Simulation summary

When HgInGa₄S₈ in P4̄2m (same cell size and shape as HgInGa₄Se₈) is calculated with hybrid DFT (HSE06), the theoretical electronic band gap is 0.00 eV.

When HfZrSe₄ in P2/m is calculated with OFR2, the theoretical electronic band gap is 0.53 eV.

When BeZn3Se4 in P-43m is calculated with GLLB-SC, the theoretical electronic band gap is 3.05 eV.

Measurements on unstrained As2Te3 (C2/m) find a band gap of 1.0 eV (298 K). When α-arsenic telluride ((100) plane strained biaxially by -0.8%) is calculated with DFT (LDA), the theoretical electronic band gap is 0.40 eV.

When a nanosheet of MoReS₄ is calculated with DFT (LDA), the theoretical electronic band gap is 0.00 eV.

We ran PBE0 on CrGeF₄ in C2/c (remark: not the ground state) and found that its theoretical electronic band gap is 3.77 eV.

We ran rev-vdW-DF2 on CoAgSn₆ in R3̄ and found that its theoretical electronic band gap is 0.00 eV.

We ran hybrid DFT (HSE06) on EuPd₃B in Pm3̄m and found that its theoretical electronic band gap is 0.00 eV.

Measurements on ZnS (β, F-43m) find a band gap of 3.66 eV. When zinc sulfide (ZnS) in I4/m is calculated with hybrid DFT (HSE06), the theoretical electronic band gap is 3.30 eV.

When C₅H₅Cl₃Ti in P2₁/m (under 1 GPa) is calculated with r²SCAN+D3(BJ), the theoretical electronic band gap is 2.77 eV.

When Cd₂AlIn₃O₈ in R3̄m is calculated with hybrid DFT (HSE06), the theoretical electronic band gap is 2.74 eV.

When F in R-3m (at 6 GPa) is calculated with HSE06+D3 (remark: doubtful: two programs disagree under rVV10), the theoretical electronic band gap is 5.41 eV.

When Sr₂Pd₃CuBi₄ in P4̄m2 (uniaxial [100] strain of -2.4%) is calculated with hybrid DFT (HSE06), the theoretical electronic band gap is 0.00 eV.

We ran hybrid DFT (HSE06) on a nanosheet of GeSeTe and found that its theoretical electronic band gap is 0.00 eV.

We ran hybrid DFT (HSE06) on Fe₆PtPd in C2/m (chemically ordered, P4/mmm) and found that its theoretical electronic band gap is 0.00 eV.

We ran DFT (LDA) on a nanosheet of arsenic triselenide (As₂Se₃) (biaxial strain ε∥ = +2.4%) and found that its theoretical electronic band gap is 0.65 eV.

Experimentally, PbO (orthorhombic, Pbcm) at ambient pressure has a band gap of 2.67 eV (300 K, indirect). We ran HSEsol on β-lead(II) oxide (under 1 GPa) and found that its theoretical electronic band gap is 2.90 eV.

We ran DFT (LDA) on Cu₄Cl₂IBr in I4̄ and found that its theoretical electronic band gap is 1.16 eV.

When Ga₂TeS in P3̄m1 (ε = +1.6% along [11̄00], all other strain components zero) is calculated with HSE06+D3, the theoretical electronic band gap is 0.65 eV.

We ran r²SCANh on C7H5NO5 in P-1 (+0.75% biaxial strain in the (001) plane) and found that its theoretical electronic band gap is 3.49 eV.

Measurements on unstrained Ni2B (I4/mcm) find a band gap of 0 eV (metallic, no gap). When dinickel boride (Ni₂B) in I4/mcm (uniaxial [001] strain of +1%) is calculated with hybrid DFT (HSE06), the theoretical electronic band gap is 0.00 eV.

When In2Se in C2/m (-1.2% biaxial strain in the (100) plane) is calculated with WC, the theoretical electronic band gap is 0.00 eV.

We ran DFT (r2SCAN) on ScPd6Si2 in P-62m and found that its theoretical electronic band gap is 0.00 eV.

When In₅Ga₃Te₄Se₄ in P3m1 is calculated with HSE06+D3, the theoretical electronic band gap is 0.71 eV.

When Fe₂SnSi in P4/mmm (same cell size and shape as Fe₂GaSi) is calculated with MS-B86bl, the theoretical electronic band gap is 0.00 eV.

In the lab, CuGaO2 (phase not stated) shows an optical gap of 3.6 eV (direct absorption edge, at F and L points). We ran DFT-PBEsol on copper gallium oxide (CuGaO₂) in Pm and found that its theoretical electronic band gap is 0.00 eV.

When zinc metasilicate (ZnSiO₃) in R32 (ε_biax = -1.5% in the (0001) plane, all other strains zero) is calculated with DFT-PBEsol, the theoretical electronic band gap is 3.44 eV.

We ran r²SCAN+rVV10 on Sc₅HfLi₄ in P4/mmm and found that its theoretical electronic band gap is 0.00 eV.

We ran HSE06+D3(BJ) on C₁₀H₁₀Cl₂CdN₆O₂ in P1̄ (under 3 GPa) and found that its theoretical electronic band gap is 3.55 eV.

When ScBN2 in P3m1 is calculated with hybrid DFT (HSE06), the theoretical electronic band gap is 3.11 eV.

When In₆PBi₂Sb₃ in Cm (uniaxial [001] strain of +1%) is calculated with hybrid DFT (HSE06), the theoretical electronic band gap is 0.00 eV.

We ran r²SCAN-L on Co₂Zn₂GaSn in Amm2 and found that its theoretical electronic band gap is 0.00 eV.